Computed values

| crystal | space group | system | theory | remark | result |
|---|---|---|---|---|---|
| P21/c-phase Hf0.5Zr0.5O2 with 3.12% of cation sites La, 3.12% of cation sites Al and 1.56% of O sites vacant to compensate charge | - | relaxed lattice parameters and positions (zero stress), one Hf15Zr15LaAlO63 SQS, no configurational averaging | r2SCAN+rVV10 | - | effective coordination number (ECN) of La 5.9; mean bond length at La sites 2.367 Å; effective coordination number (ECN) of Hf 6.6; mean bond length at Hf sites 2.121 Å; effective coordination number (ECN) of Zr 6.6; mean bond length at Zr sites 2.137 Å |
| W(110) (clean surface) | - | (cyclopentadienyl)tris(dimethylamido)hafnium adsorbed on a full inhibitor layer of methanesulfonic acid (bound by MeSO3H → CH3SO3* + ½ H2; 6.1 per nm²), supercell area of 1.48 nm² | transition-state theory on rev-vdW-DF2//r2SCAN+rVV10 | not checked against measurements; with estimated vibrations | log10 of the rate coefficient for molecular desorption in s⁻¹ at 150 °C 11.8 |
| low-density a-InGaZnO4 model with ρ = 5.53 g·cm⁻³ | - | In atom (with a share of the trapped electrons; neighbours O at 2.17, 2.22, 2.23 and 2.27 Å; nearest metal Ga at 2.73 Å; 1.53 Å from the defect) at an O vacancy (charge 0; the missing O was bonded to 2 In and 1 Ga; nearest metals In at 1.5 Å, Ga at 1.7 Å, In at 2.5 Å, Zn at 3.2 Å and In at 3.5 Å) | LAK on r2SCAN geometries | such values missed their lab check, which had only other elements; a learned potential made the glass | ¹¹⁵In nuclear quadrupole coupling constant (C_Q) -172 MHz; electric field gradient asymmetry parameter 0.45 |
| pristine (100) surface of TiN | - | reaction [C6H5N]H* + MoCp2H2 → [C6H5N]MoH(C5H5)2* + H2 (MoCp2H2 = bis(cyclopentadienyl)dihydridomolybdenum) at a full inhibitor layer of aniline (bound by aniline → C6H6N* + ½ H2; 4.5 per nm²), less one molecule per cell,, supercell area of 1.78 nm² | r2SCAN+rVV10 | not checked against measurements; other bonds change too | adsorbed-product state energy with respect to the isolated reactants 1.28 eV; ΔEr for non-interacting reactants going to non-interacting products 1.31 eV |
| monoclinic HfZrO4 | No. 7 | pair made of substitutional Si on the Hf site and substitutional N on the O site, ordered alloy, lowest-energy configuration for each charge state | r2SCAN | its two charges lie on unlike sites or axes; not checked against measurements | (2+/-) CTL above the VBM 1.41 eV; pressure coefficient of the (+2/-1) transition level relative to the valence band maximum 12 meV/GPa; pressure coefficient of EC − ε(+2/-1) 1 meV/GPa |
| otherwise H-covered 4H-SiC(000-1) | - | reaction H(g) + F* → HF(g) (abstraction by a radical) at a surface C atom, a neighbouring C bears H, 0.98 nm² cell | transition-state theory on rev-vdW-DF2//r2SCAN+rVV10 | r2SCAN+rVV10 missed its lab check on barriers | log10 of the number of barrier crossings per second per free site from the gas at 1 Torr and 1100 °C 5.1; log10 of the number of barrier crossings per second per free site from the gas at 1 Torr and 1350 °C 5.3 |
| gas-phase reaction Hf(CH3)2Cp2 + B(OH)(OSiH3)2 → Hf(OB(OSiH3)2)(CH3)2Cp + CpH | - | second reactant: a molecular model of boron's hydroxyl; surface modeled: silica | transition-state theory with Eckart tunneling on ωB97M-V//ωB97X-D3(BJ) | not checked against measurements; part of the path wasn't followed, so the barrier may be higher | log₁₀ of the rate coefficient in cm³ molecule⁻¹ s⁻¹ at 100 °C in the high-pressure limit -27.3; log₁₀ of the rate coefficient in cm³ molecule⁻¹ s⁻¹ at 200 °C in the high-pressure limit -25.0; log₁₀ of the rate coefficient in cm³ molecule⁻¹ s⁻¹ at 300 °C in the high-pressure limit -23.5; log₁₀ of the rate coefficient in cm³ molecule⁻¹ s⁻¹ at 400 °C in the high-pressure limit -22.4 |
| interstitial O in a non-crystalline In-Ga-Zn mixed oxide (In:Ga:Zn = 2:1:3 by moles of metal) | - | at a site where it rests at charge 0 as a peroxide ion, with O bonded to In at 2.16 Å, In at 2.25 Å, In at 2.29 Å, and O bonded to Zn at 2.07 Å, Zn at 2.10 Å | HSE06 (relaxed in HSE06) | a learned potential made the glass; not checked against measurements, and a related check on crystals missed; one site in one model; includes a lasting rearrangement of the glass; a lower form of another sort isn't counted | correlation energy U -0.90 eV |